Simulation summary

| Crystal | Case | Method | Remark | ΔE_rxn (separated reactants → adsorbed products) [eV] |
|---|---|---|---|---|
| bare TiN(100) | reaction [C4H9S]* + RuO4 → [C4H9S]ORuO3* at a full inhibitor layer of butanethiol (bound by BuSH → C4H9S* + ½ H2; 5.6 per nm²), 1.78 nm² cell | r2SCAN+rVV10 | not checked against measurements; other bonds change too; the reference layer relaxed to a lower form | -2.77 |